DFT results

orthorhombic ordered Sn0.5Ge0.5Se (space group Imma, No. 74) | HSE06 (remark: doubtful: it includes the strain energy of another functional's geometry) | energy relative to the R-3m order: 4.163 meV/atom
tetragonal InSbTe2 (space group P4/mmm, No. 123) | RPA@r2SCAN | energy relative to the R-3m order: 2.489 meV/atom
rhombohedral LaTlS2 (space group R-3m, No. 166), 50% unlike-species pairs, P2/m ordering | MACE-MPA-0 (machine-learned potential) | energy relative to the R-3m order: 0.000 meV/atom
rhombohedral ordered PbS0.25Te0.75 (space group R-3m, No. 166), 25% unlike-species pairs, R3m ordering | PET-OMat-S (machine-learned potential) | energy relative to the R-3m order: -0.087 meV/atom
orthorhombic Cs4AsI (space group Imma, No. 74) | optPBE-vdW (remark: doubtful: it includes the strain energy of another functional's geometry) | energy relative to the R-3m order: -5.638 meV/atom
tetragonal LaLuP2 (space group P4/mmm, No. 123), 67% unlike-species pairs, P2/m ordering | WC (remark: doubtful: it includes the strain energy of another functional's geometry) | energy relative to the R-3m order: 76.97 meV/atom
TiAg (space group P4/mmm) | HSE06 (remark: doubtful: it includes the strain energy of another functional's geometry) | energy relative to the R-3m order: -53.97 meV/atom
Y2BiTe (space group Fd-3m) | TM (remark: doubtful: it includes the strain energy of another functional's geometry) | energy relative to the R-3m order: 0.025 meV/atom